First-principles data

formula & system & method & bromine Bader net charge at a total defect charge of +1 [e] \\
\hline
1T-HfS2 & Br on the S site & r²SCAN+rVV10 & -0.63 \\